Q: What does RPBE give for Re vacancy in Al6Re (Cmcm) (remark: the same calculation in r2SCAN missed its lab check on diffusion in compounds)?
A: The effective defect formation energy in the stoichiometric compound at 300 °C is 1.07 eV.

Q: What does PBEsol give for full-Heusler LiIrGa$_{2}$ (remark: not checked against measurements)?
A: The Sharvin conductance per unit area through the (001) plane is 0.943 ×10¹⁵ S/m², the Sharvin conductance per unit area through the (110) plane is 0.917 ×10¹⁵ S/m², the Sharvin conductance per unit area through the (111) plane is 0.922 ×10¹⁵ S/m² and the mean ballistic G/A, averaged over all planes is 0.929 ×10¹⁵ S/m².

Task: estimate the HSE06 result for near-interface oxygen vacancy in a-Al$_{2}$O$_{3}$/a-In$_{3}$GaZn$_{2}$O$_{8}$ (2.2 Å into the amorphous Al2O3 from interface 1, total charge +1, reaction: H in the O vacancy → the vacancy + H on a nearby anion) (remark: one path at one site in one model; an end point may not be fully relaxed; the path dips below its start; the reactants have a lower arrangement; the products have a lower arrangement; not checked against measurements).
Answer: ΔE$_{rxn}$ 0.23 eV

Q: What does PBE0-D3(BJ)//ωB97X-D3(BJ) give for the gas-phase ion-pair formation e⁻ + SnCl2(OiPr) → SnCl(OiPr)⁺ + Cl⁻ + e⁻ (remark: not checked against measurements)?
A: The 0 K thermochemical limit for the reaction is 7.29 eV.

Task: estimate the r2SCAN+rVV10 result for the reaction Si-O + H2O → Si-OH + H-O of one molecule with one Si-O bond in amorphous SiO2 of low density (at one 1.61 Å bond picked as typical, with the attacked Si bonded to 4 O, and the leaving O to 2 Si at an angle of 146° to the bond, with the molecule beside it, before it reacts) (remark: the glass is a bond-switching model).
Answer: partial charge of the attacked silicon from Bader analysis 3.26 e, net Bader charge on the departing O -1.64 e, Bader charge on the O atom of the molecule -1.22 e and q$_{Bader}$(transferred H) 0.61 e

Q: What does CCSD(T)//ωB97X-D3(BJ) give for the gas-phase dissociation WO(OMe) → W(OMe) + O (remark: not checked against measurements; a ground state's spin is unsure)?
A: The bond cleavage energy at 0 K is 7.68 eV.

Task: estimate the r2SCAN+rVV10 result for the reaction Hacac → acac* + H* (by O-H scission; Hacac = acetylacetone (enol)) on a-Al$_{2}$O$_{3}$ (7.2 OH/nm²) (1.11 nm² cell) (remark: one patch of a glass that a learned potential made; the slab has a lower form).
Answer: d$_{TS}$(H–O) of the bond formed in the reaction 1.32 angstrom, d$_{TS}$(O–Al) of the bond formed in the reaction 1.84 angstrom, O–H separation at the saddle point for the bond that breaks 1.18 angstrom and lower limit of the transition-state imaginary frequency 980 cm^-1

Q: What does HSE06 on r2SCAN geometries give for an O atom (bonded to 4 In; 3.89 Å from the defect) at interstitial H (charge +1; as a hydroxyl; nearest metals In at 2.6 Å, In at 2.6 Å, In at 2.7 Å, In at 3.1 Å and In at 3.3 Å) in a-In$_{2}$O$_{3}$ (remark: such values missed their lab check; a learned potential made the glass)?
A: The C_Q (e²qQ/h) of ¹⁷O is -2.10 MHz.

Q: What does HSE06-D3(BJ)//r2SCAN+rVV10 give for the reaction Ga* + 3 F* + Ga(NMe2)3(g) → Ga vacancy + GaF2(NMe2)(g) + GaF(NMe2)2(g) at a top Ga atom (originally bonded to 3 F and 2 O) on F-terminated β-Ga$_{2}$O$_{3}$(010) (11.6 F/nm²) (1.37 nm² cell) (remark: r2SCAN+rVV10 missed its lab check on which materials etch; the surface is metastable, as it has a lower form)?
A: The overall reaction energy per removed atom is 3.86 eV.

Q: What does harmonic transition-state theory on RPBE//rev-vdW-DF2 give for the reaction CH$_{3}$C* → CH$_{3}$* + C* on the Si-terminated tetragonal MoSi$_{2}$(112) surface?
A: The log10 k$_{f}$(200 °C) in s⁻¹ is -11.0, the log10 k$_{f}$(300 °C) in s⁻¹ is -6.7 and the log10 k$_{f}$(400 °C) in s⁻¹ is -3.6.

Q: What does ωB97M-V//PBE0-D3(BJ) give for the gas-phase reaction W(NEt2)5 → WH(NEt2)4 + EtN=CHMe (remark: not checked against measurements)?
A: The ΔrH(298 K) is 79.8 kJ/mol, the free energy change ΔG for the reaction at 298 K, 1 bar is 11 kJ/mol, the free energy change ΔG for the reaction at 500 K, 1 bar is -36 kJ/mol and the free energy change ΔG for the reaction at 700 K, 1 bar is -80 kJ/mol.

Q: What does transition-state theory on optB88-vdW//r2SCAN+rVV10 give for trichloro(propyl)silane adsorbed on clean Cu(111) surface (0.88 nm² cell) (remark: not checked against measurements)?
A: The Arrhenius activation energy for molecular desorption (250 °C) is 0.66 eV, the log10 of the first-order rate constant for molecular desorption in s⁻¹ at 150 °C is 9.2, the log10 of the first-order rate constant for molecular desorption in s⁻¹ at 250 °C is 10.7, the log10 of the first-order rate constant for molecular desorption in s⁻¹ at 350 °C is 11.8 and the log10 of the first-order rate constant for molecular desorption in s⁻¹ at 450 °C is 12.5.

Q: What does r2SCAN on HSE06 geometries give for an Ag substitutional (Ag$_\text{Si}$) in diamond cubic Si (Fd$\bar{3}$m) (charge -1, spin 1, about C3v symmetry, nucleus: Si with 3 Si at 2.32 Å and 1 Ag at 2.41 Å, 2.41 Å from the atom with the most spin) (remark: the ground state is unsure; rough, as it's sensitive to the k-mesh; the isotropic part lacks core polarization)?
A: The isotropic ²⁹Si hyperfine parameter A$_{iso}$ is 11.9 MHz and the ²⁹Si dipolar hyperfine coupling T (A∥ = a$_{iso}$ + 2T) is 0.42 MHz.

Q: What does r2SCAN give for antiperovskite Y$_{3}$TlC (Pm$\bar{3}$m)?
A: The unit-cell edge length a is 4.910 angstrom.

Task: estimate the LAK + Boltzmann transport with a constant mean free path result for W$_{2}$OsB$_{2}$ (Pnnm) (r2SCAN structure, axes c < a < b) (remark: not checked against measurements).
Answer: transverse ordinary magnetoresistance Δρ/ρ$_{0}$ (three-axis mean, B × mean free path = 100 T·nm) 4.1 %, transverse ordinary magnetoresistance Δρ/ρ$_{0}$ (three-axis mean, B × mean free path = 1000 T·nm) 75 %, ordinary (orbital) longitudinal magnetoresistance averaged over three axes at a field–mean-free-path product of 100 T nm 2.3 % and ordinary (orbital) longitudinal magnetoresistance averaged over three axes at a field–mean-free-path product of 1000 T nm 31 %

Q: What does RPBE//r2SCAN+rVV10 give for the reaction Y(hfac)3* → Y vacancy + Y(hfac)3(g) at a top Y atom (originally bonded to 8 F) on YF$_{3}$(010) (1.66 nm² cell) (remark: not checked against measurements; a state may be metastable; crowded by its periodic images)?
A: The energy required for desorption of the etch product is -2.07 eV.